barium iron niobate (Ba2FeNbO6) (Fm-3m) by MACE-MPA-0 (machine-learned potential) -> shear modulus (Hill average) 68.00 GPa, Young's modulus (Hill average) 176.4 GPa, energy relative to the P4/mmm structure -45.20 meV/atom, Poisson's ratio (Hill average) 0.297, longitudinal speed of sound in a polycrystal 6.160 km/s, transverse speed of sound in a polycrystal 3.309 km/s
intermetallic CaAuIn3 (I4mm) by MACE-MPA-0 (machine-learned potential) -> shear modulus (Hill average) 12.54 GPa, Young's modulus (Hill average) 34.50 GPa, elastic constant C11 53.58 GPa, elastic constant C12 41.42 GPa, elastic constant C13 38.79 GPa, elastic constant C33 75.31 GPa
Lu2Zr2S7 (lutetium zirconium sulfide) (Fd-3m), on the lattice of La2Zr2S7 by PBEsol -> shear modulus (Hill average) 22.88 GPa, Young's modulus (Hill average) 61.06 GPa, elastic constant C11 115.8 GPa, elastic constant C12 34.32 GPa, elastic constant C44 15.24 GPa
Ag2InBS4 (I-4) by PET-OMAD-S (machine-learned potential) -> shear modulus (Hill average) 20.68 GPa, Young's modulus (Hill average) 56.88 GPa, elastic constant C11 99.39 GPa, elastic constant C12 66.76 GPa, elastic constant C13 65.35 GPa, elastic constant C33 92.81 GPa